{"compound": "V_O with added H near the a-Al2O3/a-InGaZnO4 interface", "system": "2.5 Å into the amorphous InGaZnO4 from interface 2", "method": "DFT-HSE06", "remark": "one site in one model; the passivant doesn't stay bonded at the defect; includes a wider rearrangement of the stack; its depth differs with its charge; not checked against measurements", "binding energy of H relative to interstitial H at 4.7 Å into the amorphous InGaZnO4, positive for bound, EF at the a-InGaZnO4 CBM [eV]": -0.22}